Calculated properties

## Cs2LaAgI6, thin film exposing the (10-10) face, about 7 Å thick, with Br for the outermost I
PBEsol+D3(BJ) results
electron affinity (EA): 2.40 eV

## sigma-Ni2P2O7(010) slab, 9.8 Å film
PBEsol results
remark: not the ground state
electron affinity (EA): 5.97 eV

## SrMgBiI (R-3m), sheet, 2 layers
r2SCAN+D3(BJ) results
electron affinity (EA): 3.45 eV

## Sr2Sn3O8(110) slab (C2/m), 16.7 Å film
r2SCAN results
electron affinity (EA): 3.11 eV